Q: What does LDA give for Mg4Sc3Ag (110) (P4/mmm, no. 123) (thickness t = 12.3 Å) (remark: doubtful: it includes the strain energy of another functional's geometry)?
A: The surface energy is 1.2 J/m².

Q: What does TM give for RbKPt2O4 (010) (Amm2, no. 38) (thickness t = 4.7 Å) (remark: doubtful: it includes the strain energy of another functional's geometry)?
A: The surface energy is 0.2 J/m².

Task: estimate the GAM result for Ga2AlN2P (100) (Imm2, no. 44) (thickness t = 6.8 Å) (remark: doubtful: it includes the strain energy of another functional's geometry).
Answer: surface energy 0.8 J/m²

Q: What does MACE-MPA-0 (machine-learned potential) give for the (10-10) surface of WRu5 (P-62m) (16.3 Å film)?
A: The surface energy is 3.1 J/m².

Task: estimate the MACE-MPA-0 (machine-learned potential) result for Ag4CuIn (110) (P4/mmm, no. 123) (thickness t = 8.4 Å).
Answer: surface energy 0.7 J/m²

Task: estimate the r2SCAN+SOC result for Mg4Ag5Zn (110) (P4/mmm, no. 123) (thickness t = 6.9 Å) (remark: doubtful: it includes the strain energy of another functional's geometry).
Answer: surface energy 0.9 J/m²

Task: estimate the r2SCAN result for Cs2TiF6 (110) (Fm-3m, no. 225) (thickness t = 9.5 Å).
Answer: surface energy 0.2 J/m²

Q: What does vdW-DF-cx give for IrSbTe (001) (P2_13, no. 198) (thickness t = 9.6 Å) (remark: doubtful: it includes the strain energy of another functional's geometry)?
A: The surface energy is 1.3 J/m².

Task: estimate the PET-OMat-S (machine-learned potential) result for the (100) surface of CaLa2Ni2 (Cmmm) (8.3 Å film).
Answer: surface energy 0.6 J/m²

Task: estimate the MACE-MPA-0 (machine-learned potential) result for Y5Zn (110) (P4/mmm, no. 123) (thickness t = 5.0 Å).
Answer: surface energy 0.9 J/m²

Q: What does vdW-DF2 give for Hf3Mn2Fe (101) (P4/mmm, no. 123) (thickness t = 11.8 Å) (remark: doubtful: it includes the strain energy of another functional's geometry)?
A: The surface energy is 1.9 J/m².

Task: estimate the PBEsol result for CaPdGe (010) (P2_1/c, no. 14) (thickness t = 11.4 Å).
Answer: surface energy 1.1 J/m²